First-principles data

MgPd5Zn2 (space group I4/mmm) by GAM => electronic density of states near the Fermi level (within about 0.2 eV) 0.252 states/eV per atom
Fe2CoAlC (space group P4/mmm), at 3 GPa by HSE06 => electronic density of states near the Fermi level (within about 0.2 eV) 0.225 states/eV per atom, spin polarization near the Fermi level -38.69 %, maximum atom-resolved spin moment 2.360 μ_B
V2CAs2 (space group R-3m) by r2SCAN+D3(BJ) (remark: doubtful: the average over energy may be far from the value at the Fermi level itself, and can even change the other way) => electronic density of states near the Fermi level (within about 0.2 eV) 0.639 states/eV per atom
gamma′-TaCo3 by vdW-DF2 => electronic density of states near the Fermi level (within about 0.2 eV) 0.915 states/eV per atom, mean carrier speed at the Fermi energy 2.652 10⁵ m/s
Ce4Pt3Au (space group Pmm2) by LDA+SOC => electronic density of states near the Fermi level (within about 0.2 eV) 3.885 states/eV per atom, maximum atom-resolved spin moment 0.396 μ_B, magnitude of the largest atomic orbital magnetic moment 0.421 μ_B
Ba4Mg3Cu (space group P4/mmm) by rMS-RPBEl => electronic density of states near the Fermi level (within about 0.2 eV) 0.987 states/eV per atom
ZrPd5Ga (space group P4/mmm) by AM05 => electronic density of states near the Fermi level (within about 0.2 eV) 0.178 states/eV per atom
Co4Al3Ge (space group Pmmm), uniaxial strain ε = -3% along [001] by r2SCAN => electronic density of states near the Fermi level (within about 0.2 eV) 0.389 states/eV per atom, spin polarization near the Fermi level 60.60 %, maximum atom-resolved spin moment 0.553 μ_B
AlB4NP4 (space group R3m) by EV93 => electronic density of states near the Fermi level (within about 0.2 eV) 0.147 states/eV per atom
Mo3Ru3AgAl (space group Pmm2) by WC => electronic density of states near the Fermi level (within about 0.2 eV) 0.973 states/eV per atom
RuPdAs (space group F-43m), on the lattice of RuPdP by HSE06 => electronic density of states near the Fermi level (within about 0.2 eV) 0.285 states/eV per atom, mean carrier speed at the Fermi energy 9.644 10⁵ m/s
L10 AuCu (space group P4/mmm), -0.8% uniaxial strain along [110] by r2SCAN => electronic density of states near the Fermi level (within about 0.2 eV) 0.287 states/eV per atom, strain energy per atom 0.188 meV/atom, uniaxial normal stress (compression negative) -0.565 GPa
Sc3C2 (space group P-3m1) by HSEsol+SOC => electronic density of states near the Fermi level (within about 0.2 eV) 0.222 states/eV per atom
In3Ag2Co2Sb3 (space group P3m1), uniaxially strained by -3.6% along [1-100], zero transverse strain by HSE06 => electronic density of states near the Fermi level (within about 0.2 eV) 0.357 states/eV per atom, strain energy per atom 9.566 meV/atom, uniaxial normal stress (compression negative) -4.299 GPa
Al3N2As (space group I-4m2), -0.75% (001) biaxial strain by r2SCAN+D4 => electronic density of states near the Fermi level (within about 0.2 eV) 0.060 states/eV per atom
TiNiGe (space group P-62m), +1.6% biaxial strain in the (10-10) plane, other dimensions held by PBEsol => electronic density of states near the Fermi level (within about 0.2 eV) 0.703 states/eV per atom, strain energy per atom 8.017 meV/atom, average in-plane stress (tensile positive) 5.860 GPa
Cu4Si (space group I4/m), uniaxial strain ε = -1% along [110] by r2SCAN+D3(BJ)-ATM => electronic density of states near the Fermi level (within about 0.2 eV) 0.247 states/eV per atom, strain energy per atom 0.497 meV/atom, uniaxial normal stress (compression negative) -1.321 GPa
TiCoNi2Al4 (space group P4/mmm) by LDA => electronic density of states near the Fermi level (within about 0.2 eV) 0.556 states/eV per atom
YbHg2P2 (space group P-3m1) by LDA (remark: doubtful) => electronic density of states near the Fermi level (within about 0.2 eV) 0.041 states/eV per atom
Nb3Ga4 (space group Immm) by HSE06 => electronic density of states near the Fermi level (within about 0.2 eV) 0.345 states/eV per atom
Nb3Cr2Mo4 (space group P-3m1), cell parameters taken from Nb3W2Mo4 by optB86b-vdW (remark: doubtful) => electronic density of states near the Fermi level (within about 0.2 eV) 0.685 states/eV per atom
Ti6CoBi (space group Pm-3), at 6 gigapascals by r2SCAN+SOC (remark: doubtful: the average over energy may be far from the value at the Fermi level itself, and can even change the other way) => electronic density of states near the Fermi level (within about 0.2 eV) 0.973 states/eV per atom
AgCu2AsSe4 (space group P-42m) by MS-B86bl (remark: doubtful: it relaxed to a cell whose proportions differ from the given one's by over 8%) => electronic density of states near the Fermi level (within about 0.2 eV) 0.546 states/eV per atom
Fe2ZnSi (space group P4/mmm), +3% uniaxial strain along [001] by PBEsol+SOC => electronic density of states near the Fermi level (within about 0.2 eV) 0.942 states/eV per atom, maximum atom-resolved spin moment 0.725 μ_B, magnitude of the largest atomic orbital magnetic moment 0.032 μ_B
TaIr2Al5 (space group I4/mmm), on the lattice of TaCo2Al5 by BLYP => electronic density of states near the Fermi level (within about 0.2 eV) 0.136 states/eV per atom
MnFeZn4 (space group Immm), shear strain of +2.25% between the [100] and [001] directions by HISS => electronic density of states near the Fermi level (within about 0.2 eV) 0.203 states/eV per atom, spin polarization near the Fermi level -24.56 %, maximum atom-resolved spin moment 4.156 μ_B
PdCd (space group Pm-3m) by PBEsol => electronic density of states near the Fermi level (within about 0.2 eV) 0.398 states/eV per atom, single-crystal elastic constant C11 133.7 GPa, single-crystal elastic constant C12 142.9 GPa, single-crystal elastic constant C44 80.35 GPa
CoNi3Mn2 (space group P3m1) by N12 => electronic density of states near the Fermi level (within about 0.2 eV) 1.327 states/eV per atom, spin polarization near the Fermi level -36.08 %, maximum atom-resolved spin moment 1.569 μ_B
Hf2GaN (space group R-3m) by optB88-vdW => electronic density of states near the Fermi level (within about 0.2 eV) 0.354 states/eV per atom, mean carrier speed at the Fermi energy 5.133 10⁵ m/s
AgInSeTe (space group R3m), +2.4% biaxial strain parallel to (0001), zero out-of-plane strain by WC => electronic density of states near the Fermi level (within about 0.2 eV) 0.295 states/eV per atom
Ti3Mo3CN2 (space group P31m), cell parameters taken from Zr3Ti3CN2 by r2SCAN => electronic density of states near the Fermi level (within about 0.2 eV) 0.430 states/eV per atom
AgCu5 (space group P-62m) by r2SCAN => electronic density of states near the Fermi level (within about 0.2 eV) 0.298 states/eV per atom